DFT results

When monoclinic sodium gallium bromide Na4GaBr5 [C2/m] is calculated with r²SCAN+rVV10, the ΔHf is -1.52 eV/atom. When triclinic C12H16N2OS [P-1] is calculated with r²SCAN+rVV10, the ΔHf is -0.16 eV/atom. When rhombohedral rubidium neptunium tin sulfide Rb3Np3SnS8 [R-3m] is calculated with r²SCAN+rVV10, the ΔHf is -1.64 eV/atom. We ran r2SCAN meta-GGA on cubic barium zinc tantalum oxide Ba2ZnTaO6 [Fm-3m] and found that its ΔHf is -2.73 eV/atom. We ran r²SCAN+rVV10 on monoclinic cesium uranium neptunium telluride Cs2UNp2Te6 [C2/m] and found that its ΔHf is -1.31 eV/atom. When monoclinic Mo-Ga-Al compound Mo2Ga3Al4 [C2/m] is calculated with r2SCAN meta-GGA, the ΔHf is -0.20 eV/atom. When trigonal Li-Mg-Rh compound LiMg3Rh2 [P-3m1] is calculated with r2SCAN meta-GGA, the ΔHf is -0.40 eV/atom. We ran r²SCAN+rVV10 on monoclinic potassium thallium lanthanum chloride KTl2LaCl6 [P2_1/c] and found that its ΔHf is -2.06 eV/atom. When Ta2Ni3Rh3 [Pmmm] is calculated with r2SCAN meta-GGA, the ΔHf is -0.50 eV/atom. We ran r2SCAN meta-GGA on rhombohedral Y-Zr-Ni compound Y2ZrNi9 [R-3m] and found that its ΔHf is -0.33 eV/atom. We ran r2SCAN meta-GGA on Ru4InSb12 [Im-3] and found that its ΔHf is -0.16 eV/atom. When Sr2RhPd4Sn3 [P-4m2] is calculated with r2SCAN meta-GGA, the ΔHf is -0.60 eV/atom. We ran r²SCAN+U on trigonal lithium thallium neptunium iodide LiTlNpI6 [P-31c] and found that its ΔHf is -1.10 eV/atom. We ran r2SCAN meta-GGA on tetragonal lanthanum platinum gallium arsenide La2Pt4Ga3As [P-4m2] and found that its ΔHf is -1.06 eV/atom. We ran r2SCAN meta-GGA on monoclinic Ta-V-Mo compound Ta2VMo6 [C2/m] and found that its ΔHf is -0.11 eV/atom. When orthorhombic Na2MnI2Br2 [Cmmm] is calculated with r²SCAN+U+rVV10, the ΔHf is -1.38 eV/atom.